1. amorphous 2:3:1 indium-gallium-zinc oxide, O atom (bonded to 2 In and 1 Ga at 1.83 to 2.14 Å), defect-free, quenched sample 5: r2SCAN with semicore states (remark: such values missed their lab check; a learned potential made the glass) quadrupole coupling C_Q of ¹⁷O 4.10 MHz
2. clean silicon (111) surface with its 2×2 adatom–rest-atom reconstruction, C atom (bonded to 3 H and N; one of 2 alike) of intact adsorbed SiMe3(NMe2), coverage 0.65 per nm²: HSE06 ΔSCF on r2SCAN+rVV10 geometries (remark: its lab check passed, but had no case like this; the real surface's full reconstruction is left out) core-level C 1s binding energy (from the vacuum level of the adsorbate-free surface, calibrated to one measured line) 291.59 eV